Simulation summary

Within HSE06, a Ba-for-Sr substitution (8-fold site) in Sr5In3 (#69) (1 in 20) is found to have a density of states within about 0.4 eV of the Fermi level of 0.807 states/eV per atom.
A neutral vacancy on the Co sublattice (next to 3 Ga and 6 Hf) in Hf3Co2Ga4 (#143) (27-atom cell) was studied in BEEF-vdW, where its density of states within about 0.4 eV of the Fermi level equals 0.508 states/eV per atom.
In substituting for Ga (11-fold site) in YZnGa5 (P4/mmm) (1 in 20) was studied in optPBE-vdW, where its density of states within about 0.4 eV of the Fermi level equals 0.354 states/eV per atom.
Ta2CrCo3 (#166) was studied in r²SCAN, where its density of states within about 0.4 eV of the Fermi level equals 1.164 states/eV per atom.
A neutral vacancy on the Rh sublattice (14-fold site) in Y2Rh5P2 (#123) (36-atom cell) was studied in HSE06, where its density of states within about 0.4 eV of the Fermi level equals 0.312 states/eV per atom.
Within r²SCAN+rVV10, a neutral vacancy on the Mn sublattice in MnNiZn6 (#123) (32-atom cell) is found to have a density of states within about 0.4 eV of the Fermi level of 0.326 states/eV per atom, a spin polarisation near the Fermi level of -11.51 %, a net spin moment of the cell of 9.947 μB and a largest spin moment on one atom of 3.657 μB.
An In-for-Ga substitution in La2Ni2Ga (#15) (1 in 6) was studied in HISS, where its density of states within about 0.4 eV of the Fermi level equals 0.501 states/eV per atom.
Within r²SCAN, a Ta-for-Ti substitution in TiNi4Cu3 (#69) (1 in 4) is found to have a density of states within about 0.4 eV of the Fermi level of 0.600 states/eV per atom.